Simulation summary

compound	case	functional	remark	isotropic part of the ¹¹⁵In hyperfine tensor [MHz]	¹¹⁵In A-tensor principal value (smallest by absolute value) [MHz]	principal ¹¹⁵In hyperfine coupling constant of intermediate magnitude [MHz]	¹¹⁵In hyperfine interaction along the principal axis of strongest coupling [MHz]
amorphous InGaZnO4 of low density (5.24 g/cm³)	In atom (neighbours O at 2.06, 2.08, 2.09, 2.15 and 2.16 Å; nearest metal Ga at 2.93 Å; 4.96 Å from the defect) at an O vacancy holding one H (charge 0; as H on metal; the missing O was bonded to 1 In, 1 Ga and 1 Zn; nearest metals Ga at 1.9 Å, Zn at 2.3 Å, In at 2.3 Å, Zn at 2.7 Å and In at 3.2 Å)	HSE06 on r²SCAN geometries	not checked against measurements; a learned potential made the glass; it may ionize in a larger cell; this method's Ga and In couplings were 30 to 70% too small in two measured radicals; the isotropic part lacks core polarization; this form is never the stable one in HSE06	40.4	40.1	40.4	40.7